First-principles data

Li3NpO4 (space group I4/mmm); r2SCAN; absolute value of the spin moment μS at the Np site (SOC included): 1.59 μB
TlPb2NpBr8 (space group P2/m); r2SCAN+U; absolute value of the spin moment μS at the Np site (SOC included): 3.65 μB; total spin magnetic moment with spin-orbit coupling: 3.88 μB per formula unit
CoPt9Zn2 (space group P4/mmm); r2SCAN; absolute value of the spin moment μS at the Co site (SOC included): 2.31 μB
K2USb2Se6 (space group C2/m); r2SCAN+rVV10; absolute value of the spin moment μS at the U site (SOC included): 1.85 μB
PbNi(SeO3)2 (space group Cmc21); r2SCAN+U; absolute value of the spin moment μS at the Ni site (SOC included): 1.70 μB
CeCuNpS4 (space group P21/m); r2SCAN; absolute value of the spin moment μS at the Ce site (SOC included): 0.96 μB; absolute value of the spin moment μS at the Np site (SOC included): 3.41 μB
Te4VZr (space group C2/m); r2SCAN+rVV10; absolute value of the spin moment μS at the V site (SOC included): 1.76 μB
K4NaPu3O8 (space group R-3m); r2SCAN; absolute value of the spin moment μS at the Pu site (SOC included): 3.69 μB; total spin magnetic moment with spin-orbit coupling: 12.54 μB per formula unit
Eu2NpO6Sr (space group C2/m); r2SCAN+U; absolute value of the spin moment μS at the Eu site (SOC included): 6.30 μB; absolute value of the spin moment μS at the Np site (SOC included): 1.72 μB
LiRb3S6U2 (space group C2/m); r2SCAN+rVV10; absolute value of the spin moment μS at the U site (SOC included): 1.79 μB; total spin magnetic moment with spin-orbit coupling: 3.76 μB per formula unit
LaCr2CmO6 (space group Pmc21); r2SCAN+U; absolute value of the spin moment μS at the Cr site (SOC included): 2.37 μB; absolute local spin moment on curium including SOC: 6.23 μB
KO12P3U2 (space group R-3c); r2SCAN+U; absolute value of the spin moment μS at the U site (SOC included): 1.59 μB; total spin magnetic moment with spin-orbit coupling: 3.79 μB per formula unit
CoIrScSn (space group F-43m); r2SCAN; absolute value of the spin moment μS at the Co site (SOC included): 1.56 μB
AgNpS4Sb (space group Imma); r2SCAN+rVV10; absolute value of the spin moment μS at the Np site (SOC included): 2.79 μB
CoPdSnTi (space group I-4m2); r2SCAN; absolute value of the spin moment μS at the Ti site (SOC included): 0.23 μB; absolute value of the spin moment μS at the Co site (SOC included): 1.53 μB; total spin magnetic moment with spin-orbit coupling: 1.22 μB per formula unit
AuFePd (space group Cmcm); r2SCAN; absolute value of the spin moment μS at the Fe site (SOC included): 3.29 μB; absolute value of the spin moment μS at the Pd site (SOC included): 0.22 μB; total spin magnetic moment with spin-orbit coupling: 3.40 μB per formula unit
CeGeIr (space group Pnma); r2SCAN; absolute value of the spin moment μS at the Ce site (SOC included): 0.53 μB; total spin magnetic moment with spin-orbit coupling: 0.76 μB per formula unit
CmSb5O12 (space group R-3m); r2SCAN; absolute local spin moment on curium including SOC: 6.52 μB; total spin magnetic moment with spin-orbit coupling: 6.84 μB per formula unit
Gd3NaO14Sb2Ti2 (space group C2/m); r2SCAN; absolute value of the spin moment μS at the Gd site (SOC included): 6.79 μB; total spin magnetic moment with spin-orbit coupling: 6.97 μB per formula unit
EuNpO4 (space group R-3m); r2SCAN; absolute value of the spin moment μS at the Eu site (SOC included): 6.05 μB; absolute value of the spin moment μS at the Np site (SOC included): 1.62 μB; total spin magnetic moment with spin-orbit coupling: 7.88 μB per formula unit
AuCsPaS3 (space group Cmcm); r2SCAN+rVV10; absolute value of the spin moment μS at the Pa site (SOC included): 0.85 μB
NpOs2 (space group Fd-3m); r2SCAN; absolute value of the spin moment μS at the Np site (SOC included): 3.16 μB; absolute value of the spin moment μS at the Os site (SOC included): 0.27 μB; total spin magnetic moment with spin-orbit coupling: 2.96 μB per formula unit
F9Mn2Tl3Zn (space group P-3m1); r2SCAN+U; absolute value of the spin moment μS at the Mn site (SOC included): 4.26 μB
AlBe4Np2Si3 (space group P-4m2); r2SCAN; absolute value of the spin moment μS at the Np site (SOC included): 3.41 μB; total spin magnetic moment with spin-orbit coupling: 7.83 μB per formula unit
FeLa2PtSi4 (space group Amm2); r2SCAN; absolute value of the spin moment μS at the Fe site (SOC included): 2.32 μB
Pt9RhTi2 (space group P4/mmm); r2SCAN; absolute value of the spin moment μS at the Rh site (SOC included): 0.49 μB
Ba2IrRhSr6 (space group Fm-3m); r2SCAN; absolute value of the spin moment μS at the Ba site (SOC included): 0.26 μB; absolute value of the spin moment μS at the Rh site (SOC included): 0.21 μB; total spin magnetic moment with spin-orbit coupling: 2.46 μB per formula unit
CoSn2Y2 (space group C2/m); r2SCAN; absolute value of the spin moment μS at the Co site (SOC included): 1.39 μB
UHI2 (space group R3m); r2SCAN+rVV10; absolute value of the spin moment μS at the U site (SOC included): 2.24 μB
Hf2ZrFe4Si4 (space group Immm); r2SCAN; absolute value of the spin moment μS at the Fe site (SOC included): 2.19 μB
Ca2O6SbSr (space group R-3); r2SCAN; absolute value of the spin moment μS at the O site (SOC included): 0.16 μB; total spin magnetic moment with spin-orbit coupling: 1.00 μB per formula unit
Cl6CoRbSb (space group P312); r2SCAN+U+rVV10; absolute value of the spin moment μS at the Co site (SOC included): 2.68 μB; total spin magnetic moment with spin-orbit coupling: 3.00 μB per formula unit